First-principles data

## Br⁻ formation from gaseous SnOBr by electron-induced ion-pair dissociation, leaving SnO⁺
r2SCAN-D4//ωB97X-D3(BJ) results
remark: not checked against measurements
thermochemical threshold Eth(0 K): 7.87 eV

## rock-salt TiN in Fm-3m, O migration by the interstitial mechanism, path: the lowest for long-range travel
RPBE results
remark: not checked against measurements
ΔP_min, lowest principal value of the transition-state elastic dipole tensor less the orientational average of the ground-state one (P > 0 for expansion): -0.7 eV
intermediate principal value of the saddle-point elastic dipole tensor relative to the orientation-averaged ground state (positive = expansive): -0.7 eV
ΔP_max, largest principal elastic dipole of the transition state after subtracting the orientation-averaged ground-state dipole (positive for dilatation of the crystal): 5.6 eV

## diamond cubic Si in Fd-3m, As on Si's site next to Ga on Si's site, in its lowest form at each charge
HSE06 results
principal value of the isotropic elastic dipole tensor, P, for q = 0 (positive = expansive): 3.3 eV

## Ni + As system (two neutral atoms in free space), zero of energy at infinitely separated atoms, lowest electronic state obtained
scalar-relativistic PBE0 results
remark: not checked against measurements
interaction potential at an internuclear distance of 2 Å: -1.919 eV

## amorphous Si3N4 with 4.3 NH2 and 4.3 NH per nm², bis(tert-butylimido)bis(dimethylamido)molybdenum adsorbed on a full inhibitor layer of acetylacetone (enol) (bound by Hacac + NH2* → C5H7O2* + NH3; 3.4 per nm²), 1.16 nm² cell
transition-state theory on optB88-vdW//r2SCAN+rVV10 results
remark: not checked against measurements; crowded by its periodic images; one patch of a glass that a learned potential made; the slab has a lower form; with estimated vibrations
Arrhenius activation energy for molecular desorption (250 °C): 1.07 eV
log10[k_des,mol (s⁻¹)] at 150 °C: 6.9
log10[k_des,mol (s⁻¹)] at 250 °C: 9.4
log10[k_des,mol (s⁻¹)] at 350 °C: 11.0

## amorphous 4:2:3 indium-gallium-zinc oxide, Ga atom (bonded to 4 O at 1.81 to 1.92 Å), pristine structure from quench run 5
HSE06 on r2SCAN geometries results
remark: such values missed their lab check; a learned potential made the glass
⁷¹Ga quadrupole coupling C_Q (eQV_zz/h): -20.4 MHz

## gaseous RhMe2, name: dimethylrhodium
r2SCAN-D4//ωB97X-D3(BJ) results
remark: not checked against measurements
vertical ionization energy: 7.93 eV
vertical electron affinity EA_v: 0.87 eV
adiabatic EA: 0.97 eV
VDE (anion): 0.91 eV

## the reaction 3 Ir(s) + SiH4(g) → Ir3Si(s) + 2 H2(g)
RPBE//rev-vdW-DF2 results
remark: not checked against measurements
electronic energy of reaction: -1.46 eV
ΔG_rxn (200 °C, each gas at 1 bar): -1.98 eV
ΔG_rxn (300 °C, each gas at 1 bar): -2.08 eV
ΔG_rxn (400 °C, each gas at 1 bar): -2.18 eV